Computed values

ZnAg2SiSe2Te2 [C2], in the Ag2CdSiSe2Te2 lattice by DFT-HSE06 → computed energy gap 1.02 eV
Bi2FeNb6 [P-62m], ε_biax = -3% in the (11-20) plane by DFT-PBEsol → computed energy gap 0.00 eV
Al4CoFe3 [P4/mmm] by DFT (LDA) → computed energy gap 0.00 eV
VWSSe3 [P3m1] by DFT (LDA) → computed energy gap 0.00 eV